First-principles data

formula  space group  case  method  result  observed
C$_{4}$NbTi$_{3}$  R-3m  -  SevenNet-0 (machine-learned potential)  lowest optical phonon at the zone centre (negative if imaginary) 108.2 cm⁻¹  -
F$_{4}$LaLu$_{3}$Se$_{4}$  Imm2  cell parameters taken from LaLu$_{3}$S$_{4}$F$_{4}$  DFT (r2SCAN)  lowest optical phonon at the zone centre (negative if imaginary) 77.45 cm⁻¹; mean electronic relative permittivity 6.167; long-wavelength refractive index (mean over directions) 2.483  -
CoFeMoSi  F-43m  -  BEEF-vdW  lowest optical phonon at the zone centre (negative if imaginary) 220.7 cm⁻¹  -
Bi$_{2}$O$_{6}$Sr  P-31m  at p = 9 GPa  DFT (PBEsol)  lowest optical phonon at the zone centre (negative if imaginary) 69.35 cm⁻¹; mean electronic relative permittivity 4.553; long-wavelength refractive index (mean over directions) 2.134; birefringence (extraordinary less ordinary index) -0.275  -
BiInO$_{3}$  R-3  -  DFT (r2SCAN)  lowest optical phonon at the zone centre (negative if imaginary) 99.47 cm⁻¹; mean lattice thermal conductivity at 300 K 3.056 W/(m K); lattice thermal conductivity across the c axis at 300 K 3.314 W/(m K); lattice thermal conductivity along the c axis at 300 K 2.542 W/(m K); mean lattice thermal conductivity at 300 K with a single isotope of each element 3.057 W/(m K)  -
MnZn$_{12}$  Im-3  cell parameters taken from MnAl$_{12}$  DFT (PBEsol)  lowest optical phonon at the zone centre (negative if imaginary) 51.81 cm⁻¹  -
HgK$_{2}$S$_{3}$SeSi  Cm  -  r2SCAN+D3(BJ)-ATM  lowest optical phonon at the zone centre (negative if imaginary) 43.27 cm⁻¹; mean electronic relative permittivity 4.847; long-wavelength refractive index (mean over directions) 2.202  -
Mg$_{5}$Se$_{2}$Te$_{3}$  I-4m2  +1.6% strain applied along the [001] axis  DFT (r2SCAN)  lowest optical phonon at the zone centre (negative if imaginary) 41.96 cm⁻¹; mean electronic relative permittivity 4.734; long-wavelength refractive index (mean over directions) 2.176; birefringence (extraordinary less ordinary index) 0.008  -
BeO  P42/mnm  -  DFT (PBEsol)  lowest optical phonon at the zone centre (negative if imaginary) 180.9 cm⁻¹; mean lattice thermal conductivity at 300 K 211.5 W/(m K); lattice thermal conductivity across the c axis at 300 K 167.5 W/(m K); lattice thermal conductivity along the c axis at 300 K 299.6 W/(m K); mean lattice thermal conductivity at 300 K with a single isotope of each element 213.6 W/(m K)  BeO (P63mc): thermal conductivity 270 W/(m K) (substrate ceramic), thermal conductivity 209 W/(m K) (311 K); BeO (bromellite, P63mc): thermal conductivity 370 W/(m K) (in the basal plane)
Ba$_{2}$LuO$_{6}$P  Fm-3m  +0.8% (001) biaxial strain  HISS+SOC  lowest optical phonon at the zone centre (negative if imaginary) 140.9 cm⁻¹  -
Rb2SrMgBi2  P-4m2  -  MACE-MPA-0 (machine-learned potential)  lowest optical phonon at the zone centre (negative if imaginary) 46.90 cm⁻¹  -
CoNi$_{3}$Pt$_{2}$  P3m1  -  MACE-MPA-0 (machine-learned potential)  lowest optical phonon at the zone centre (negative if imaginary) 39.89 cm⁻¹  -